DFT results

[harmonic transition-state theory on RPBE//rev-vdW-DF2] CH3NC(CH3)NCH* + O* → CH3NC(CH3)NC* + OH* step on the (10-15) surface of Ru: common logarithm of the rate constant of the forward reaction in s⁻¹ per site, at 200 °C and unit coverages = 2.4, common logarithm of the rate constant of the forward reaction in s⁻¹ per site, at 300 °C and unit coverages = 4.4, common logarithm of the rate constant of the forward reaction in s⁻¹ per site, at 400 °C and unit coverages = 5.8, base-10 logarithm of the per-site reverse rate constant in s⁻¹ at 300 °C and unit coverages = 0.9